Simulation summary

| crystal | space group | system | functional | ionisation energy [eV] |
|---|---|---|---|---|
| PbZnPF | No. 129 | (100) slab, 4.0 Å slab | HSE06@PBE | 4.96 |
| TaWCO | No. 156 | (11-20) slab, 6.1 Å slab | DFT-PBE | 4.08 |
| CdZnSe2 | No. 156 | (11-20) slab, 8.3 Å slab | PW91 | 5.86 |
| BAs | No. 194 | two-dimensional crystal, 1-layer | optB88-vdW | 5.08 |
| Lu2S3 | No. 167 | (0001) slab, 6.0 Å slab | DFT-PBEsol | 4.71 |
| cotunnite (PbCl2) | - | (010) slab, 6.7 Å slab | DFT-PBEsol | 7.24 |
| Sb2S3 | - | two-dimensional crystal | HSE06+D3(BJ) | 5.92 |
| InGaAl2N4 | No. 8 | (010) slab, 8.1 Å slab | DFT (LDA) | 5.70 |